Crystal  Space group  Case  Functional  Remark  Harmonic average of the effective mass of holes over crystal directions [m0]
tetragonal ordered Hf0.5Ti0.5O2  No. 115  -  DFT (PBEsol)  doubtful  1.152
ordered Ge0.5Sn0.5I2  -  isolated sheet, in-plane ε_xx = ε_yy = -0.75%  PBE+D3(BJ)  doubtful  1.244